First-principles data

Calculations on InCr5S8 (C2/m) with DFT-r2SCAN yield a net spin moment of 1.07 μB/atom.
With DFT-PBEsol, we obtain for TaVSi (P-62m) a net spin moment of 0.12 μB/atom.
Calculations on Fe3SiTe2 (P63/mmc) with DFT (LDA) yield a net spin moment of 1.05 μB/atom.
With DFT-HSE06, we obtain for Mn4FePtNi4 (P4/m) (remark: doubtful: it relaxed to a cell whose proportions differ from the given one's by over 8%) a net spin moment of 2.58 μB/atom.
Calculations on Nb3VSe8 (P-6m2) with DFT-PBEsol yield a net spin moment of 0.08 μB/atom.
Calculations on RbCrVCl6 (P-31c) ((0001) biaxial strain, ε = +1%) with r2SCANh yield a net spin moment of 0.67 μB/atom.
With ωB97X, we obtain for SrMnSeO6 (P312) a net spin moment of 0.33 μB/atom.
Calculations on Mn2NiZnC (P4/mmm) with SCAN yield a net spin moment of 1.34 μB/atom.